DFT results

amorphous In-Ga-Zn oxide (In:Ga:Zn = 1:1:4), Zn atom (bonded to 4 O; 3.23 Å from the defect) at an O vacancy holding one H (charge -1; as H on metal; the missing O was bonded to 1 In and 2 Zn; nearest metals Zn at 1.6 Å, Zn at 1.8 Å, In at 1.8 Å, In at 2.8 Å and Zn at 2.8 Å) by HSE06 on r2SCAN geometries (remark: such values missed their lab check; a learned potential made the glass; metals trap two of the electrons, and in HSE06 such forms are almost never as stable as charge +1; the sign means little, as η is near 1) -> ⁶⁷Zn NMR quadrupolar coupling parameter C_Q -20.5 MHz
AlN(10-10) with one NH2 on each surface Al atom and one H on each surface N atom, Cl atom (bonded to Mo; Cl-Mo 2.54 Å) of intact adsorbed MoO2Cl2, surface coverage 1.08 nm⁻² by r2SCAN on r2SCAN+rVV10 geometries -> atoms-in-molecules (AIM) charge on Cl in the ground state -0.67 e, Q_Bader of Cl (final state, incl. core-hole charge) 0.03 e, Bader electrons gained by the adsorbate upon core-hole creation (overestimates the charge transfer) 0.15
adatom of H on free-standing monolayer ZrNCl (β) by HSE06 (remark: depends on the cell's size; the same atoms are lower as another defect; not checked against measurements) -> neutral defect formation energy referenced to H2 gas 2.26 eV
T-phase (P4mm) BaTiO3 (001) layer between two grounded Pt (001) contacts, 17 cation planes thick, ending in BaO, fcc Pt strained to fit the film, abrupt single-domain model, with Pb in place of all the outermost cations at its top interface, at the top electrode by RPBE on r2SCAN+rVV10 geometries (remark: the same calculation in r2SCAN+rVV10 missed its lab check; includes any change in the interface's bonding) -> Φ_n(P away from electrode) − Φ_n(P toward electrode) 0.26 eV